At the GGA-PBE level, Hf5Ti5Nb2 (Pc) (2 + 2 superlattice) shows a formation energy of 0.07 eV per atom.